First-principles data

AlCu, (100) film, about 11 Å thick, with Sn for the outermost Al / DFT-PBEsol / mean nearest-neighbour (NN) spacing 2.523 Å / thickness d from the bottommost to the topmost atom 10.82 Å / nearest-neighbour distance from a substitution site to the rest of the slab 2.623 Å
TiSnSi2O8 (Pm) / DFT (r2SCAN) (remark: doubtful: it includes the strain energy of another functional's geometry) / formation energy -2.66 eV atom⁻¹
Li (lithium metal) (R-3m), neutral Li interstitial (Li_i), in-plane strain: +2% biaxial, plane: (111), cell size: 36 atoms, μ_i = μ_i(pure element) / MEAM (force field) (remark: doubtful) / formation enthalpy 0.63 eV
MnFeNi4Pt2 (I4/mmm) / DFT-PBEsol / crystal density 12.67 g/cm³ / mean nearest-neighbour (NN) spacing 2.572 Å / lattice parameter along the a axis 5.154 Å / lattice constant c 7.259 Å / mean nearest-neighbour (NN) distance of nickel for a coordination number of 12 2.574 Å / mean nearest-neighbour (NN) distance of platinum for a coordination number of 12 2.574 Å
Ge2N2O(010) surface (Cmc21), 11.6 Å thick film / DFT-PBEsol / E_vac − E_CBM 4.90 eV
C54 titanium disilicide(100) surface (Fddd), 4.8 Å thick film / DFT-PBEsol / density of states within about 0.2 eV of the Fermi energy 0.626 states/eV per atom
Nb6PtAu (Pm-3) / DFT-PBE / crystal density 11.17 g/cm³ / mean nearest-neighbour (NN) spacing 2.648 Å / lattice parameter along the a axis 5.207 Å / mean nearest-neighbour (NN) distance of gold for a coordination number of 12 2.921 Å / mean nearest-neighbour (NN) distance of platinum for a coordination number of 12 2.901 Å
SnSiO4 (Cmmm), Al at the Si position (Al_Si), biaxial ε_∥ = +1.5% on (001) ≡ {001}_tet, doping level 1/4 / DFT-PBEsol / lattice parameter along the a axis 6.370 Å / unit-cell edge length b 6.533 Å / lattice constant c 2.965 Å / average bond length at the dopant site (6 nearest neighbors) 1.939 Å / relative change in volume per atom 1.269 %